## reaction Pt(CH2CHCH2)2(g) → Pt(s) + 2 CH2CCH2(g) + H2(g)
ωB97M(2) with measured sublimation enthalpies results
remark: the same calculation in ωB97M-V missed its lab check
reaction enthalpy at 298 K: 1.82 eV